Simulation summary

compound	space group	system	method	remark	out-of-plane strain normal to (001) [%]
Ga<sub>4</sub>SbAs<sub>2</sub>P	P-42m	+1% equibiaxial strain in (001)	DFT-PBE	-	-0.851
L10 MnPt	-	+2% equibiaxial strain in (001)	DFT-PBEsol	doubtful: the run may have ended in a false, metastable or unconverged electronic or spin state	-2.171
Re<sub>3</sub>Mn<sub>3</sub>In<sub>2</sub>C<sub>2</sub>	P-4m2	-4.5% equibiaxial strain in (001)	DFT-PBEsol	not the ground state	3.198
tetragonal CsO<sub>2</sub>	-	-2.4% equibiaxial strain in (001)	DFT-PBEsol	-	0.428
Ti<sub>3</sub>Cu<sub>2</sub>Al<sub>2</sub>	I4mm	-3% equibiaxial strain in (001)	DFT-r2SCAN	-	3.614
L10 NiFe	P4/mmm	-4.5% biaxial strain in the (001) plane	DFT-PBEsol	-	4.365
LaB12Pb	P4/mmm	-1% biaxial strain in the (001) plane	DFT-PBEsol	-	0.160
Ca<sub>2</sub>Cu<sub>6</sub>P<sub>5</sub>	I4/mmm	+2% equibiaxial strain in (001)	DFT-PBE	doubtful	-1.549
NaLiH<sub>2</sub>	P4/mmm	-2% equibiaxial strain in (001)	DFT-PBEsol	-	0.825
YCu<sub>4</sub>Al<sub>8</sub>	I4/mmm	+3% equibiaxial strain in (001)	DFT-PBEsol	-	-1.433
Li<sub>2</sub>TiSiO<sub>5</sub>	P4/nmm	+1.5% equibiaxial strain in (001)	DFT-PBEsol	-	-2.241
Sr<sub>2</sub>RuNbO<sub>6</sub>	I4/m	-1.5% equibiaxial strain in (001)	DFT-PBE	-	1.155
chalcopyrite CuGaTe<sub>2</sub>	-	-0.8% equibiaxial strain in (001)	DFT-PBE	-	0.827
Mo<sub>2</sub>BC	I-4m2	+1% equibiaxial strain in (001)	DFT-PBEsol	-	-0.999
tetragonal PbTiO<sub>3</sub>	-	-1.5% equibiaxial strain in (001)	DFT-PBEsol	-	5.428
Mg<sub>2</sub>Cu<sub>5</sub>	I4/mmm	+1.5% equibiaxial strain in (001)	DFT-PBE	-	-2.098
WRuO<sub>4</sub>	P-42<sub>1</sub>m	+1% equibiaxial strain in (001)	DFT-PBEsol	-	-1.029
K2PtBr4	P4/mmm	+1.6% biaxial strain in the (001) plane	DFT-PBE	-	-0.844
PtBi<sub>2</sub>	I4/mmm	+1% equibiaxial strain in (001)	PBE+D3(BJ)	-	-1.181
chalcopyrite-type ZnGeP<sub>2</sub>	-	-1% equibiaxial strain in (001)	DFT-r2SCAN	-	0.899
BaSrRuO<sub>4</sub>	I4mm	-1% equibiaxial strain in (001)	DFT-PBEsol	-	0.669
Co<sub>2</sub>NiCu<sub>2</sub>Al<sub>5</sub>	P4mm	-1.5% equibiaxial strain in (001)	DFT-PBEsol	-	1.850
RuCuAl<sub>4</sub>	P4/mmm	+2% equibiaxial strain in (001)	DFT-r2SCAN	-	-0.840
HfNi<sub>2</sub>Si<sub>2</sub>	I4/mmm	-2.4% equibiaxial strain in (001)	DFT-PBE	-	2.520